DFT results

- reaction Mo((CH3)3CN)2Cl2* + SiH3* → Mo((CH3)3CN)2Cl* + SiH3Cl* on Mo(110): optB88-vdW//rev-vdW-DF2 (remark: this method puts whole depositions too far uphill) reaction energy relative to isolated adsorbed species, without coadsorbate interactions 0.91 eV
- amorphous SiO2 with 4.1 OH per nm², reaction O-H* + MoO2Br2 → O-MoO2Br* + HBr at a full inhibitor layer of bis(dimethylamino)dimethylsilane (bound by SiMe2(NMe2)2 + H* → SiC4H12N* + C2H7N; 2.1 per nm²), less one molecule per cell,, 1.45 nm² cell: HSE06-D3(BJ)//r²SCAN+rVV10 (remark: not checked against measurements; one patch of a glass that a learned potential made; the reference layer relaxed to a lower form; the slab has a lower form) final-state energy with products adsorbed, relative to reactants at infinite separation -0.29 eV, reaction energy from the separated reactants to the separated products -0.15 eV
- the reaction Ru(CH3C(O)CHC(CH2)O)(acac)(CO)2* → Ru(acac)(CO)2* + CH3C(O)CHC(CH2)O* on Ru(10-11), acac: acetylacetonate: r²SCAN+rVV10//rev-vdW-DF2 (remark: this method puts whole depositions too far uphill) reaction energy relative to isolated adsorbed species, without coadsorbate interactions -0.94 eV
- cleavage of chlorine from surface-bound SiCl3N(CH3)2, with SiCl2N(CH3)2 and Cl both staying adsorbed, on Mo3Si(110) terminated by silicon: optB88-vdW//rev-vdW-DF2 (remark: not checked against measurements; an adsorbed state has a lower form, perhaps behind a barrier) reaction energy relative to isolated adsorbed species, without coadsorbate interactions -1.05 eV
- surface reaction TiF2_ads → TiF_ads + F_ads on Ti5Si3(0001), Si/Ti termination: rev-vdW-DF2 (remark: this method puts whole depositions too far uphill; the program warned about an electronic state) reaction energy relative to isolated adsorbed species, without coadsorbate interactions -0.31 eV
- reaction acac* → CH3C(O)CC(CH3)O* + H* on Al-terminated RuAl(100), acac: acetylacetonate: optB88-vdW//rev-vdW-DF2 (remark: not checked against measurements) reaction energy relative to isolated adsorbed species, without coadsorbate interactions -0.07 eV
- cleavage of hydrogen from surface-bound CH3CCH, with CH3CC and H both staying adsorbed, on CoSi2(111) terminated by silicon: optB88-vdW//rev-vdW-DF2 (remark: not checked against measurements) reaction energy relative to isolated adsorbed species, without coadsorbate interactions 0.84 eV
- reaction Al(CH3CH(CH2)CH3)(Cp)* → Al(CH3CH(CH2)CH3)* + (Cp)* on Al-terminated θ-CuAl2(001): RPBE//rev-vdW-DF2 (remark: this method puts whole depositions too far uphill; a bond is so stretched that an adsorbate may be little more than its pieces) reaction energy relative to isolated adsorbed species, without coadsorbate interactions -0.38 eV
- reaction NiCp(NO)* + H* → Ni(NO)* + CpH* on Si-terminated NiSi2(111): optB88-vdW//rev-vdW-DF2 (remark: this method puts whole depositions too far uphill) reaction energy relative to isolated adsorbed species, without coadsorbate interactions -0.16 eV
- the reaction SiHBr2* → SiHBr* + Br* on Si/Ti-terminated C54-TiSi2(131) (axes a < b < c): rev-vdW-DF2 (remark: not checked against measurements) reaction energy relative to isolated adsorbed species, without coadsorbate interactions -0.81 eV
- surface reaction Al(N(CH3)2)(ads) + H(ads) → Al(ads) + HN(CH3)2(ads) on IrAl(110) with Al/Ir termination: RPBE//rev-vdW-DF2 (remark: this method puts whole depositions too far uphill) reaction energy relative to isolated adsorbed species, without coadsorbate interactions 1.15 eV
- H-terminated Si(100)-(2×1) (one H per dimer atom), etch step (*Si)SiBr3 → *SiBr + SiBr2(g) (SiBr2 leaving; once the site has reacted with 2 HBr), periodic slab with a lateral area of 1.18 nm²: r²SCAN+rVV10 (remark: not checked against measurements; may include the relief of strain in an etched pit) reaction energy (to the adsorbed products, before desorption) 1.31 eV
- step c-[C(CH3)(SiI)CHCHCHCH](ad) → c-[C(CH3)(Si)CHCHCHCH](ad) + I(ad) on the Si-terminated (011) facet of PtSi (b < a < c): optB88-vdW//rev-vdW-DF2 (remark: not checked against measurements) reaction energy relative to isolated adsorbed species, without coadsorbate interactions -0.33 eV
- surface reaction AlFI3_ads → AlI3_ads + F_ads on RhAl(110), Al/Rh termination: RPBE//rev-vdW-DF2 (remark: this method puts whole depositions too far uphill; an adsorbate has partly split) reaction energy relative to isolated adsorbed species, without coadsorbate interactions 1.05 eV
- bond scission of adsorbed Ta(CO)3 that gives Ta(CO)2* and CO* on the Al-terminated (110) surface of Al3Ta: rev-vdW-DF2 (remark: this method puts whole depositions too far uphill) reaction energy relative to isolated adsorbed species, without coadsorbate interactions 0.88 eV
- the reaction Ta(CH3)3Cl2* → Ta(CH2)(CH3)2Cl2* + H* on N-terminated ε-TaN(10-11): optB88-vdW//rev-vdW-DF2 (remark: this method puts whole depositions too far uphill) reaction energy relative to isolated adsorbed species, without coadsorbate interactions -1.21 eV